{"formula": "La4Al3O10", "sg": "I4/mmm", "case": "C substituting for O (site 3 of 4), 5% C", "xc": "OFR2", "electronic density of states near the Fermi level (within about 0.4 eV) [states/eV per atom]": 0.027}
{"formula": "Sc3Co2Si4", "sg": "C2/m", "case": "(010) surface, 7.8 Å film", "xc": "r2SCAN", "electronic density of states near the Fermi level (within about 0.2 eV) [states/eV per atom]": 0.814}
{"formula": "Hf₂Zr₂Al₃", "sg": "No. 65", "case": "neutral aluminum on the hafnium site (Al_Hf), pure-element reservoirs, 28-atom supercell", "xc": "PBEsol", "energy of formation [eV]": 0.53}
{"formula": "ThCd₂(112̄0)", "sg": "No. 191", "case": "5.0 Å slab", "xc": "BEEF-vdW", "work function Φ [eV]": 4.06}